Calculated properties

PbSnS$_{2}$(010) surface (Pmmn), d$_{slab}$ = 5.8 Å / DFT (r2SCAN) (remark: doubtful: it includes the strain energy of another functional's geometry) / surface formation energy: 0.05 J m⁻²
Nb$_{6}$WPt(100) surface (I4/mmm), d$_{slab}$ = 6.9 Å / DFT-PBEsol / surface formation energy: 2.58 J m⁻²
ordered RuGe$_{0.25}$Si$_{0.75}$(110) surface (P4/mmm), d$_{slab}$ = 6.2 Å / PET-OMat-S (machine-learned potential) / surface formation energy: 1.48 J m⁻²
LaZnNiGe2 (I-4m2), (100) surface, 6.2 Å film / PET-OMat-S (machine-learned potential) / surface formation energy: 1.09 J m⁻²
UCuSb$_{2}$(100) surface (P4/nmm), d$_{slab}$ = 6.4 Å / DFT (LDA) (remark: doubtful: it includes the strain energy of another functional's geometry) / surface formation energy: 1.26 J m⁻²
MoIrAl(001) surface (Imma), d$_{slab}$ = 11.2 Å / DFT-PBEsol / surface formation energy: 2.24 J m⁻²
CrRu$_{2}$(100) surface (Pnma), d$_{slab}$ = 10.3 Å / rev-vdW-DF2 (remark: doubtful: it includes the strain energy of another functional's geometry) / surface formation energy: 3.32 J m⁻²
Hf$_{2}$ZrIrN(110) surface (Cmcm), d$_{slab}$ = 12.4 Å / PET-OMat-S (machine-learned potential) / surface formation energy: 1.82 J m⁻²
UVC2 (Pnma), (100) surface, 13.8 Å film / DFT-PBEsol / surface formation energy: 3.58 J m⁻²
La$_{4}$N$_{2}$O(11-20) surface (R-3m), d$_{slab}$ = 3.6 Å / DFT (r2SCAN) / surface formation energy: 0.57 J m⁻²
PtPd3 (P-6m2), (11-20) surface, 5.5 Å film / optB88-vdW (remark: doubtful: it includes the strain energy of another functional's geometry) / surface formation energy: 2.00 J m⁻²
MgPd$_{2}$Cu(110) surface (Fm-3m), d$_{slab}$ = 6.4 Å / hybrid DFT (HSE06) (remark: doubtful: it includes the strain energy of another functional's geometry) / surface formation energy: 1.31 J m⁻²
TaNb$_{2}$W$_{3}$(110) surface (P4/mmm), d$_{slab}$ = 4.5 Å / DFT-PBEsol / surface formation energy: 3.05 J m⁻²
AgH3NBr (P21/m), (010) surface, 14.8 Å film / HISS (remark: doubtful: it includes the strain energy of another functional's geometry) / surface formation energy: 0.07 J m⁻²
CoSn4 (Ccce), (010) surface, 23.0 Å film / vdW-DF3-opt1 (remark: doubtful: it includes the strain energy of another functional's geometry) / surface formation energy: 0.64 J m⁻²
Rh$_{5}$CuAl$_{6}$(001) surface (Immm), d$_{slab}$ = 19.1 Å / r2SCAN+rVV10+SOC (remark: doubtful: it includes the strain energy of another functional's geometry) / surface formation energy: 1.99 J m⁻²